Crystal, Case, Theory, Remark, "A_iso(29Si) of the atom with the highest spin population, q = 0 [MHz]"
O on C's site with added H near the interface of nitrided SiO2 on the polar faces of 4H-SiC, "0.9 Å into the 4H-SiC from interface 1, the Si face, (0001), of 4H-SiC against nitrided SiO2", HSE06 hybrid DFT, one site in one model; this method missed its lab check, -307.7